Computed values

La2Co4MgZn (Amm2), on the lattice of Sc2Co4MgZn by HISS -> calculated band gap 0.00 eV
TaTiPt10 (C2/m, #12) by r2SCAN -> average Ta-site bond length (12 nearest neighbors) 2.767 angstrom